formula; space group; functional; remark; mixing energy relative to Cs2PbSnBr6 and Cs2PbSnI6 in the P4/mmm structure [meV/atom]
orthorhombic Cs2PbSnI5Br; #47; revPBE+D3(BJ); doubtful: the cell and its end members may not have kept one structure; 14.86